Within r²SCAN, tantalum trialuminide (space group I4/mmm) (TiAl3-type (D022) structure, pulled in tension along [100] under a constant hydrostatic pressure of 4 GPa, other stresses allowed to relax, with stress and strain zeroed at the pressurized state) is found to have an enthalpy change ΔH at a tensile strain of 1% of 1.1 meV/atom, an enthalpy change ΔH at a tensile strain of 2.5% of 7.0 meV/atom, an enthalpy change ΔH at a tensile strain of 5% of 27.5 meV/atom, an enthalpy change ΔH at a tensile strain of 7.5% of 60.3 meV/atom, an enthalpy change ΔH at a tensile strain of 10% of 103.4 meV/atom and an enthalpy change ΔH at a tensile strain of 12.5% of 154.4 meV/atom. RuSi (space group Pm-3m) (under a constant hydrostatic pressure of 8 GPa, in tension along [100], other stresses relaxed, stress and strain counted from the hydrostatic state) was studied in r²SCAN, where its enthalpy change ΔH at a tensile strain of 1% equals 1.9 meV/atom, its enthalpy change ΔH at a tensile strain of 2.5% equals 11.5 meV/atom, its enthalpy change ΔH at a tensile strain of 5% equals 43.3 meV/atom, its enthalpy change ΔH at a tensile strain of 7.5% equals 90.4 meV/atom and its enthalpy change ΔH at a tensile strain of 8.8% equals 117.1 meV/atom.